* FePt3Ni8 (P2/m), +1.5% biaxial strain in the (100) plane: SevenNet-l3i5 (machine-learned potential) average volume per atom 12.3 Å3/atom
* SrCaPt4Sb4 (strontium calcium platinum antimonide) (P4mm, #99): OFR2 calculated band-gap energy 0.00 eV
* KUCuTe3 (potassium uranium copper telluride) (Cmcm, #63): DFT-HSE06 (remark: doubtful: it includes the strain energy of another functional's geometry) enthalpy of formation -1.08 eV/atom
* Mo2Co3Al intermetallic (Cmmm, #65), under 2 GPa pressure: DFT-r2SCAN average volume per atom 12.2 Å3/atom